- W(CO)6 on pristine rutile-type SnO2(110), non-dissociative adsorption, θ = 0.78 nm⁻²: r2SCAN+rVV10 adsorbate charge state from Bader charge analysis (net charge, electron gain negative) 0.04 e, adsorbate-induced shift of the vacuum level -1.06 eV
- atomic chlorine on the Ni-terminated (100) surface of δ-Ni2Si (lattice axes b < a < c), precovered with 5.7 I atoms per nm², supercell area of 1.05 nm²: rev-vdW-DF2 sum of net atomic Bader charges over the adsorbate -0.61 e, ΔΦ_ads -0.15 eV, highest unscaled harmonic adsorbate frequency ω_max 247 cm-1
- GaEt3 adsorbed on Ge(100)-(2×1), with one OH and one H on each dimer, and every OH on the same side of the row, non-dissociative adsorption, θ = 0.78 nm⁻²: r2SCAN+rVV10 (remark: at best metastable, as a reacted form is lower in r2SCAN+rVV10) adsorbate charge state from Bader charge analysis (net charge, electron gain negative) -0.06 e, adsorbate-induced shift of the vacuum level 0.32 eV
- Ir(C2H4)2Cp adsorbed on Ir(111) precovered with 1.9 (Cp) per nm², 1.61 nm² cell: rev-vdW-DF2 (remark: the layer has a lower arrangement that the search missed) sum of net atomic Bader charges over the adsorbate -0.03 e, ΔΦ_ads -0.04 eV, highest unscaled harmonic adsorbate frequency ω_max 3155 cm-1
- H adatom on Si-terminated IrSi(011) (axes b < a < c) at an Si precoverage of 7.6 nm⁻², supercell area of 1.57 nm²: rev-vdW-DF2 sum of net atomic Bader charges over the adsorbate -0.63 e, ΔΦ_ads -0.05 eV, highest unscaled harmonic adsorbate frequency ω_max 2062 cm-1
- Mo(CO)4 adsorbed on Mo/Si-terminated tetragonal MoSi2(110): rev-vdW-DF2 (remark: a ligand is bound by another atom than usual) sum of net atomic Bader charges over the adsorbate -1.46 e, work-function difference between the surface with and without the adsorbate, one adsorbate per 1.25 nm² 0.68 eV, highest unscaled harmonic adsorbate frequency ω_max 1722 cm-1
- NO adsorbed on Ru(0001) precovered with 2.0 CH2CHCHCH2 per nm², 1.02 nm² cell: rev-vdW-DF2 sum of net atomic Bader charges over the adsorbate -0.77 e, ΔΦ_ads 0.34 eV, highest unscaled harmonic adsorbate frequency ω_max 1326 cm-1
- EtOH adsorbed on bare tetragonal W2N(001), of the β-Mo2N type, coverage 0.68 per nm², intact: r2SCAN+rVV10 (remark: the surface is metastable, as it has a lower form) adsorbate charge state from Bader charge analysis (net charge, electron gain negative) -0.03 e, change in work function on adsorption (ΔΦ) -0.62 eV
- CO adsorbed on InP(100)-(2×2), ending in P dimers with one H each, coverage 0.72 per nm², intact: r2SCAN+rVV10 (remark: at best metastable, as a reacted form is lower in r2SCAN+rVV10; a bond of the surface opens) adsorbate charge state from Bader charge analysis (net charge, electron gain negative) -0.82 e, adsorbate-induced shift of the vacuum level 0.17 eV
- CF2 on α-quartz SiO2(10-10) with 7.6 vicinal OH nm⁻², non-dissociative adsorption, θ = 0.76 nm⁻²: r2SCAN+rVV10 (remark: at best metastable, as a reacted form is lower in r2SCAN+rVV10) adsorbate charge state from Bader charge analysis (net charge, electron gain negative) 0.03 e, adsorbate-induced shift of the vacuum level -0.26 eV
- CH3* on O-precovered Mo(110), 10.7 O nm⁻², supercell area of 1.12 nm²: rev-vdW-DF2 (remark: the layer has a lower arrangement that the search missed) sum of net atomic Bader charges over the adsorbate -0.36 e, ΔΦ_ads -0.18 eV, highest unscaled harmonic adsorbate frequency ω_max 2919 cm-1
- SiH3Cl adsorbed on Ru/Si-terminated CsCl-type RuSi(110) precovered with 3.1 PF3 per nm², 0.97 nm² cell: rev-vdW-DF2 (remark: it may split as it lands) sum of net atomic Bader charges over the adsorbate 0.07 e, ΔΦ_ads -0.02 eV, highest unscaled harmonic adsorbate frequency ω_max 2176 cm-1
- HfCp(NMe2)3 adsorbed on Si0.5Ge0.5(100), with OH on each dimer's Si and H on its Ge, on alternate sides of the row, coverage 0.82 per nm², intact: r2SCAN+rVV10 (remark: one random arrangement of the alloy) adsorbate charge state from Bader charge analysis (net charge, electron gain negative) 0.10 e, adsorbate-induced shift of the vacuum level -0.64 eV
- SiIN(C(CH3)(NCH(CH3)2))(CH(CH3)2) adsorbed on Co/Si-terminated CoSi2(110): rev-vdW-DF2 sum of net atomic Bader charges over the adsorbate -0.25 e, work-function difference between the surface with and without the adsorbate, one adsorbate per 1.62 nm² -1.07 eV, highest unscaled harmonic adsorbate frequency ω_max 3127 cm-1
- SiH3Cl on CH2CHCH2-covered, Si-terminated NiSi2(111) (CH2CHCH2 coverage 5.2 nm⁻²), supercell area of 1.15 nm²: rev-vdW-DF2 (remark: the surface itself rearranges; the layer has a lower arrangement that the search missed; the search may have missed a lower arrangement of the layer) sum of net atomic Bader charges over the adsorbate 0.00 e, ΔΦ_ads -0.12 eV, highest unscaled harmonic adsorbate frequency ω_max 2194 cm-1
- HCO adsorbed on Rh(211) precovered with 1.7 (Cp) per nm², 1.78 nm² cell: rev-vdW-DF2 (remark: the search may have missed a lower arrangement of the layer) sum of net atomic Bader charges over the adsorbate -0.32 e, ΔΦ_ads -0.01 eV, highest unscaled harmonic adsorbate frequency ω_max 2821 cm-1
- atomic O adsorbed on Si-terminated NbSi2(10-12) precovered with 11.7 O per nm², supercell area of 1.53 nm²: rev-vdW-DF2 (remark: the surface itself rearranges; the layer has a lower arrangement that the search missed; may include a further rebuilding of the surface) sum of net atomic Bader charges over the adsorbate -1.61 e, ΔΦ_ads 0.13 eV, highest unscaled harmonic adsorbate frequency ω_max 719 cm-1
- Ta(NtBu)(NEt2)3 adsorbed on bare wurtzite ZnO(10-10), non-dissociative adsorption, θ = 0.54 nm⁻²: r2SCAN+rVV10 adsorbate charge state from Bader charge analysis (net charge, electron gain negative) 0.23 e, adsorbate-induced shift of the vacuum level -0.91 eV
- cyclo[CCHCHCHCHCH] adsorbed on Al/Ru-terminated RuAl(110): rev-vdW-DF2 sum of net atomic Bader charges over the adsorbate -1.15 e, work-function difference between the surface with and without the adsorbate, one adsorbate per 1.01 nm² -0.52 eV, highest unscaled harmonic adsorbate frequency ω_max 3054 cm-1
- H2 adsorbed on the clean GaN(10-10) surface, non-dissociative adsorption, θ = 1.01 nm⁻²: r2SCAN+rVV10 (remark: at best metastable, as a reacted form is lower in r2SCAN+rVV10) adsorbate charge state from Bader charge analysis (net charge, electron gain negative) 0.01 e, adsorbate-induced shift of the vacuum level -0.15 eV
- Rh(C2H4)2/RhAl(110) adsorption system (Al/Rh-terminated, 11.9 Al/nm² preadsorbed), supercell area of 1.01 nm²: rev-vdW-DF2 sum of net atomic Bader charges over the adsorbate -2.20 e, ΔΦ_ads -0.41 eV, highest unscaled harmonic adsorbate frequency ω_max 3123 cm-1
- CO/a-HfO2, clean amorphous surface, non-dissociative adsorption, θ = 0.84 nm⁻²: r2SCAN+rVV10 (remark: one small patch, and a learned potential made the glass) adsorbate charge state from Bader charge analysis (net charge, electron gain negative) -0.01 e, adsorbate-induced shift of the vacuum level -0.15 eV
- AlHCp adsorbed on Al-terminated NiAl(100): rev-vdW-DF2 (remark: an adsorbate's ring lies on the surface, and has nearly left its metal) sum of net atomic Bader charges over the adsorbate -3.06 e, work-function difference between the surface with and without the adsorbate, one adsorbate per 1.0 nm² -0.07 eV, highest unscaled harmonic adsorbate frequency ω_max 2950 cm-1
- SiH3SiHSiH3 adsorbed on Si-terminated PtSi(011) (axes b < a < c) precovered with 3.8 CH3 per nm², supercell area of 1.58 nm²: rev-vdW-DF2 sum of net atomic Bader charges over the adsorbate 0.01 e, ΔΦ_ads 0.08 eV, highest unscaled harmonic adsorbate frequency ω_max 2176 cm-1